[r²SCAN] NdBi (Fm-3m) (remark: 4f moments left out): total magnetic moment per atom = 0.00 μB per atom
[r2SCAN+rVV10] Sr₁₁Sb₁₀ (#71): total magnetic moment per atom = 0.00 μB per atom
[r2SCAN+rVV10] CaCuIn₃ (#62): total magnetic moment per atom = 0.00 μB per atom
[r²SCAN] MgGa₂As₂ (#166): total magnetic moment per atom = 0.00 μB per atom
[HSE] Er₂OS₂ (#14) (remark: 4f moments left out): total magnetic moment per atom = 0.00 μB per atom
[r²SCAN] Ag8V7TcF48 (P-1) (remark: the magnetic order is undecided): total magnetic moment per atom = 0.03 μB per atom
[r²SCAN] iron diarsenide (#58): total magnetic moment per atom = 0.00 μB per atom
[r²SCAN] FeSe2 (Pa-3): total magnetic moment per atom = 0.00 μB per atom
[r2SCANh] Zn₁₆Si₇CO₃₂ (#8): total magnetic moment per atom = 0.00 μB per atom
[r2SCAN+rVV10] RbCuZrSe3 (Cmcm): total magnetic moment per atom = 0.00 μB per atom
[r²SCAN] BaPdIn2Ge (I4mm): total magnetic moment per atom = 0.00 μB per atom
[r²SCAN] L21 ScPt₂Sn: total magnetic moment per atom = 0.00 μB per atom
[r²SCAN] PuSn₂ (#141): total magnetic moment per atom = 0.00 μB per atom
[r²SCAN] Y₄Bi₂O (#139): total magnetic moment per atom = 0.00 μB per atom
[HSE06+D3] InSb₃S₆ (#36): total magnetic moment per atom = 0.00 μB per atom
[r²SCAN] Hf₃Nb₃Sn₂ (#155) (remark: the magnetic order is undecided): total magnetic moment per atom = 0.00 μB per atom
[r²SCAN] RbTl₃(IO₃)₆ (#2): total magnetic moment per atom = 0.00 μB per atom
[r²SCAN] C15 TaV₂: total magnetic moment per atom = 0.00 μB per atom
[r2SCAN+rVV10] HfZr₂N₄ (#62): total magnetic moment per atom = 0.00 μB per atom
[HSE] Cd₄ZnSe₅ (#82): total magnetic moment per atom = 0.00 μB per atom
[DFT-LDA] Ti₃SnO (#63): total magnetic moment per atom = 0.00 μB per atom
[r²SCAN] TbCuSi2 (Cmcm) (remark: 4f moments left out): total magnetic moment per atom = 0.00 μB per atom
[r2SCAN+rVV10] alpha-bismuth monobromide: total magnetic moment per atom = 0.00 μB per atom
[r²SCAN] TaMoBC (#63): total magnetic moment per atom = 0.00 μB per atom
[r²SCAN] Hf24GaGe15 (Imm2): total magnetic moment per atom = 0.00 μB per atom
[r²SCAN] 3R-silver nickelate (#166) (remark: the magnetic order is undecided): total magnetic moment per atom = 0.25 μB per atom
[HSE] Ca2SnO4 (P4122): total magnetic moment per atom = 0.00 μB per atom
[r²SCAN] Ta2TcOs (Fm-3m): total magnetic moment per atom = 0.00 μB per atom
[r2SCAN0] Ba11Sr4ScO16 (I4/mmm): total magnetic moment per atom = 0.00 μB per atom
[r²SCAN] CaTi₂O₅ (#59): total magnetic moment per atom = 0.00 μB per atom
[r²SCAN] Zn3Ga2Ge3N8 (P-4): total magnetic moment per atom = 0.00 μB per atom
[r²SCAN] BaAg₂HgF₆ (#65): total magnetic moment per atom = 0.00 μB per atom